compound; symmetry; case; method; result
Sc8C2BiPb3; Amm2; -; r²SCAN; ΔHf -0.8 eV per atom
Zr4GaN2S; P-6m2; Hf-on-Zr substitution (HfZr) (site 2 of 2), 1 out of 16; HSE; average DOS within approximately ±0.4 eV of the Fermi level 0.334 states/eV per atom
CuAs7PS7Br; P21/c; Se-on-Br substitution (SeBr), 1 out of 4; optB88-vdW; "net spin magnetisation per cell 1.007 Bohr magnetons; max. atomic spin moment ms 0.123 Bohr magnetons"
Au2Zn2In; I4/mmm; (101) surface, 10.7 Å film; optB88-vdW; work function 4.5 eV